{"formula": "LaYTaNbO8", "sg": "C2", "xc": "GGA-PBE", "remark": "doubtful: it includes the strain energy of another functional's geometry", "ΔH_mix relative to LaYNb2O8 (C2) and LaYTa2O8 (C2) [meV per atom]": 0.180}